DFT results

subsurface N_i in NbSi₂(101̄2) (Si termination), 1.0 N atoms/nm², most stable site up to 2.15 Å deep; rev-vdW-DF2 (remark: this method missed its lab check on pure metals); absorption energy (N taken from gaseous NH3 minus 3/2 H2, negative if exothermic): 0.88 eV; energy relative to N on the surface: 1.33 eV
subsurface C_i in Al₃Ti(110) (Al termination), 1.4 C atoms/nm², most stable site up to 2.15 Å deep; BEEF-vdW on rescaled rev-vdW-DF2 geometries (remark: the same calculation in rev-vdW-DF2 missed its lab check on pure metals); absorption energy (C taken from gaseous CH4 minus 2 H2, negative if exothermic): 1.34 eV; energy relative to C on the surface: -0.95 eV